Σ27 (115)[1-10] symmetric tilt grain boundary in CsCl-type NiAl; r²SCAN; minimum Al-Al distance: 2.59 Å; min. Al-Ni interatomic distance, d_min: 2.29 Å; minimum Ni-Ni distance: 2.44 Å
Σ11 (110) twist grain boundary in fcc Al; r²SCAN; minimum Al-Al distance: 2.61 Å
Σ3 (110) twist grain boundary in L12 Al3Sc; r²SCAN; minimum Al-Al distance: 2.63 Å; min. Al-Sc interatomic distance, d_min: 2.71 Å; minimum Sc-Sc distance: 3.09 Å
Σ57 (445)[1-10] symmetric tilt grain boundary in CsCl-type RuAl; r²SCAN; minimum Al-Al distance: 2.59 Å; min. Al-Ru interatomic distance, d_min: 2.27 Å; minimum Ru-Ru distance: 2.32 Å
the Σ51 (551)[1-10] symmetric tilt grain boundary in CsCl-type RhAl; r²SCAN; minimum Al-Al distance: 2.50 Å; min. Al-Rh interatomic distance, d_min: 2.36 Å; minimum Rh-Rh distance: 2.76 Å
Σ9 (221)[1-10] symmetric tilt grain boundary in CsCl-type IrAl; r²SCAN; minimum Al-Al distance: 2.81 Å; min. Al-Ir interatomic distance, d_min: 2.40 Å; minimum Ir-Ir distance: 2.69 Å
fluorite-type platinum dialuminide; rev-vdW-DF2; minimum Al-Al distance: 2.964 Å; closest Al-Pt contact: 2.567 Å
intermetallic PdAl2 (Fm-3m); rev-vdW-DF2; minimum Al-Al distance: 2.962 Å; closest Al-Pd contact: 2.565 Å
(101)[010] symmetric tilt grain boundary in θ-CuAl2; r²SCAN (remark: a lower structure of the clean boundary exists); minimum Al-Al distance: 2.66 Å; min. Al-Cu interatomic distance, d_min: 2.40 Å; minimum Cu-Cu distance: 2.41 Å